First-principles data

rhombohedral ordered KO$_{3}$I$_{0.5}$Br$_{0.5}$ (space group R3m, no. 160)
functional: GGA-PBEsol
cell volume per atom: 17 Å³/atom

LTO La$_{2}$CuO$_{4}$, $\mathrm{Sr_{La}}$, 1 in 8
functional: WC
density of states within about 0.4 eV of the Fermi energy: 0.188 states/eV per atom

monoclinic ordered Sc$_{0.2}$In$_{0.8}$N (010) surface (space group Cm, no. 8), 3.5 Å film
functional: HSE
average distance from each atom to its closest neighbor: 2.024 angstrom
slab thickness between the outermost nuclei: 2.553 angstrom
closest atom–atom distance: 2.004 angstrom

tetragonal Na$_{4}$TcO$_{5}$ (space group I4, no. 79), $\mathrm{Mn_{Na}}$, 1 in 12
functional: r²SCAN
remark: doubtful
spin polarisation in the vicinity of the Fermi level: 98.41 %
total magnetization of the cell: 1 μB

triclinic TaMo$_{4}$Se$_{10}$ (space group P1, no. 1), $\mathrm{W_{Mo}}$ (site 3 of 4), 1 in 8
functional: rVV10
density of states within about 0.4 eV of the Fermi energy: 0.374 states/eV per atom

cubic BaMg$_{3}$ (110) surface (space group Fm$\bar{3}$m, no. 225), 16.5 Å film
functional: vdW-DF-cx
remark: doubtful: it includes the strain energy of another functional's geometry
surface formation energy: 0.8 J/m2

monoclinic Cu$_{11}$Ga$_{3}$ (space group Pm, no. 6), $\mathrm{Si_{Ga}}$ (site 1 of 2), 1 in 6
functional: r2SCAN+D3(BJ)
substitutional energy: 0.1 eV

orthorhombic MgPtAl (space group Pnma, no. 62), $\mathrm{Al_{i}}$[0], 24-atom cell
functional: vdW-DF-cx
density of states within about 0.4 eV of the Fermi energy: 0.319 states/eV per atom

rhombohedral CaHgBr$_{2}$ (11$\bar{2}$0) surface (space group R$\bar{3}$m, no. 166), 10.4 Å film
functional: HISS
computed E$_{g}$^dir: 3.612 eV

hexagonal Ti$_{5}$P$_{3}$ (space group P6$_{3}$/mcm, no. 193), $\mathrm{Ta_{Ti}}$ (5-fold site), 1 in 20
functional: vdW-DF-cx
density of states within about 0.4 eV of the Fermi energy: 0.838 states/eV per atom

orthorhombic NbFeP (space group Pnma, no. 62)
functional: HSE
density of states within about 0.4 eV of the Fermi energy: 0.225 states/eV per atom

monoclinic ordered Mg$_{0.5}$Cd$_{0.5}$S$_{0.75}$Se$_{0.25}$ (010) surface (space group Cm, no. 8), 6.2 Å film
functional: r2SCAN+D3(BJ)-ATM
surface formation energy: 0.6 J/m2

orthorhombic LiLaGe$_{2}$ (001) surface (space group Pnma, no. 62), 21.5 Å film
functional: mBEEF
remark: doubtful: it includes the strain energy of another functional's geometry
surface formation energy: 0.9 J/m2

tetragonal FeCu$_{4}$S$_{4}$ (space group I$\bar{4}$2m, no. 121)
functional: MACE-MPA-0 (machine-learned potential)
enthalpy of formation: -0.3 eV per atom

rhombohedral Sr$_{2}$BiSbO$_{6}$ (space group R3, no. 146)
functional: DFT-LDA
remark: doubtful: it includes the strain energy of another functional's geometry
enthalpy of formation: -2.3 eV per atom

Ni$_{2}$Zn$_{2}$Ge, slab model of the (10$\bar{1}$0) surface, about 14 Å thick (on the ordered crystal's own axes), with Pd for the outermost Ni
functional: r²SCAN
density of states within about 0.2 eV of the Fermi energy: 0.416 states/eV per atom

tetragonal In$_{2}$GeTe (110) surface (space group I$\bar{4}$2d, no. 122), 4.5 Å film
functional: GGA-PBEsol
CBM depth below vacuum: 3.8 eV

trigonal Mo$_{3}$Co$_{2}$NiSi$_{3}$ (space group P3m1, no. 156)
functional: GGA-PBEsol
elastic stiffness constant C$_{33}$: 302.2 GPa
elastic stiffness constant C$_{44}$: 37.65 GPa
isotropic Poisson ratio (VRH): 0.422
longitudinal sound velocity v$_{l}$ (polycrystalline): 5.893 km/s
speed of sound (shear waves, polycrystal): 2.167 km/s
θ$_{D}$ from elastic constants: 304.1 K

rhombohedral Pb$_{2}$AlTaO$_{6}$ (space group R$\bar{3}$, no. 148), $\mathrm{Ge_{Al}}$, 1 in 4
functional: HSE
remark: doubtful: it includes the strain energy of another functional's geometry
substitutional energy: 6.2 eV

monoclinic ordered In$_{0.25}$Al$_{0.5}$Ga$_{0.25}$As$_{0.5}$Sb$_{0.5}$ (space group Cm, no. 8)
functional: r²SCAN
m$_{h}$* (harmonic average over directions): 0.187 m_0
polycrystalline shear modulus in the Voigt-Reuss-Hill approximation: 33.69 GPa
Young's modulus (Voigt–Reuss–Hill average): 84.98 GPa
mixing energy relative to InAl$_{3}$As$_{2}$Sb$_{2}$ and InGa$_{3}$As$_{2}$Sb$_{2}$ in the Cm structure: -8.511 meV per atom
isotropic Poisson ratio (VRH): 0.261
Vickers hardness H$_{V}$ from an empirical formula: 5.087 GPa

tetragonal VMnAl$_{2}$ (space group P4/mmm, no. 123)
functional: PBEsol+DMFT
largest persistent d-electron local moment in the paramagnet: 2.715 μB
largest instantaneous d-electron local moment: 3.063 μB

orthorhombic ordered TaW$_{2.5}$Mo$_{0.5}$ (space group Pbam, no. 55), $\mathrm{Vac_{W}}$[0] (site 1 of 3), 32-atom cell
functional: GGA-PBEsol
density of states within about 0.4 eV of the Fermi energy: 0.544 states/eV per atom

tetragonal PdTi$_{2}$Ge$_{2}$ (100) surface (space group P4/mbm, no. 127), 9.6 Å film
functional: optB88-vdW
density of states within about 0.2 eV of the Fermi energy: 1.035 states/eV per atom

Mg4PtSn (space group R-3m)
functional: r2SCAN+SOC
remark: doubtful: it includes the strain energy of another functional's geometry
enthalpy of formation: -0.4 eV per atom